Within r²SCAN+rVV10, NiCo3Si8 (Pm-3m, #221) (+4.5% biaxial strain in the (110) plane, other dimensions held) is found to have a density of states within about 0.4 eV of the Fermi energy of 0.310 states/eV per atom, an E(ε) − E(0) of 62.95 meV per atom and an average in-plane stress (tensile positive) of 16.07 GPa. Within r²SCAN+D3(BJ)-ATM, Zn3BeTe4 (P-4m2, #115) (+2.4% biaxial strain in the (100) plane, other dimensions held) is found to have a relative permittivity εr (electronic contribution, averaged over directions) of 7.626 and a zero-frequency electronic refractive index (directional average) of 2.761. Within HSE06+D3, Mg2H2O3 (P-3m1, #164) (-3% uniaxial strain along [11-20]) is found to have a calculated direct band gap of 5.844 eV, an E(ε) − E(0) of 5.376 meV per atom and a uniaxial normal stress (compression negative) of -6.777 GPa. AlPtCoTi (I-4m2, #119) was studied in LDA, where its avg. Fermi velocity vF equals 2.187 10⁵ m/s. xenon (P63/mmc, #194) (at 1.5 GPa) was studied in SevenNet-l3i5+D3(BJ) (machine-learned potential) (remark: without LO-TO splitting), where its ω_max(Γ) equals 64 cm⁻¹. Pd2YLa (Pm, #6) was studied in rVV10+U, where its density of states within about 0.4 eV of the Fermi energy equals 0.720 states/eV per atom. Na2Cs2OIBr (I4mm, #107) was studied in r²SCAN, where its frequency of the lowest Γ-point optical mode (negative values denote imaginary frequencies) equals 32.66 cm⁻¹, its relative permittivity εr (electronic contribution, averaged over directions) equals 3.031, its zero-frequency electronic refractive index (directional average) equals 1.741 and its double refraction (ne − no) equals 0.089. Within r²SCAN, ZnHg2PbSe4 (Pm, #6) (remark: doubtful) is found to have a harmonic average of the effective mass of holes over crystal directions of 0.932 m0. Within r²SCAN+D3(BJ)-ATM, InFrSe2 (R-3m, #166) is found to have a frequency of the lowest Γ-point optical mode (negative values denote imaginary frequencies) of 43.95 cm⁻¹, a relative permittivity εr (electronic contribution, averaged over directions) of 6.430 and a zero-frequency electronic refractive index (directional average) of 2.536. Sc2CaSrP2O2 (Pm, #6) was studied in WC, where its V/N equals 22 Å³/atom. Within r²SCAN, GaIr2Sc (Fm-3m, #225) (-1% biaxial strain in the (110) plane) (remark: without LO-TO splitting) is found to have an ω_max(Γ) of 301 cm⁻¹. Within OFR2, ErBaB2O6 (R-3, #148) is found to have a largest atomic spin magnetic moment of 3.068 Bohr magnetons. Within LDA, ZnCd3S2Se2 (R3m, #160) is found to have a V/N of 24 Å³/atom. Mg3Cd5Se4Te4 (R3m, #160) was studied in r²SCAN, where its V/N equals 31 Å³/atom. InCuAgY (F-43m, #216) was studied in PBEsol, where its calculated band gap equals 0.0 eV. Cd2MgO3 (Immm, #71) was studied in r²SCAN, where its E_form equals -1.8 eV per atom. Within LDA, Ti3Fe (Immm) is found to have an E_form of -0.3 eV per atom. Ag2HSeI (P21/m, #11) (on the lattice of K2HSeI) was studied in PBEsol (remark: doubtful: a control may not isolate what it is meant to, or may not be quite as described), where its relative permittivity εr (electronic contribution, averaged over directions) equals 4.378. Ga2Cu2SO3 (Cm, #8) was studied in LDA, where its V/N equals 12 Å³/atom. Within PBEsol, Mg2Cd4Se5Te (Cm, #8) (remark: doubtful) is found to have a static εr of 10. Mg4N2Se (Cmcm) was studied in r²SCAN, where its E_form equals -0.9 eV per atom. IrAgNiCo (Pmm2, #25) (+1% uniaxial strain along [010]) was studied in PBEsol, where its frequency of the lowest Γ-point optical mode (negative values denote imaginary frequencies) equals 108.1 cm⁻¹. Within revTPSS, SnSe2O6 (P21/c) (-1.2% biaxial strain in the (100) plane) is found to have a calculated direct band gap of 3.942 eV. Within HSE06, Mg2Ge2PSb3 (C2, #5) is found to have a CBM effective mass of 0.11 m0.